Simulation summary

At the DFT-r2SCAN level, the HgGeSe(100) surface (P2$_{1}$/m, No. 11) (film thickness 3.9 Å) (remark: doubtful: this method may have relaxed the cell to another structure than the given one) shows an ionisation energy of 5.20 eV. According to SOGGA, the NaMoF$_{6}$(001) surface (Fm$\bar{3}$m, No. 225) (film thickness 8.4 Å) has an ionisation energy of 5.30 eV. According to SCAN+rVV10, a freestanding sheet of Bi$_{2}$Sb$_{4}$STe$_{8}$ (Cm, No. 8) (number of layers: 2) has an ionisation energy of 5.02 eV. According to DFT-HSE06, a (001)-oriented film of Ba$_{2}$CoN$_{2}$ (around 13 Å in thickness, indices relative to the ordered structure's axes, outermost N exchanged for C) has an ionisation energy of 2.69 eV.